Simulation summary

HSE06 + transition-state theory with r2SCAN prefactors gives oxygen vacancy in amorphous InGaZnO4 (cooling rate 270 K/ps) (168-atom sample no. 5) (remark: a learned potential made the glass; not checked against measurements; corrected for the glass's own relaxation; a lower path may be missing) a diffusion activation energy of the defect (charge state +2, 100–400 °C) of 0.96 eV and a log D0 (base 10, D0 in cm²/s) from the Arrhenius relation D = D0 exp(-Ea/kT), q = +2, 100 to 400 °C of -2.8.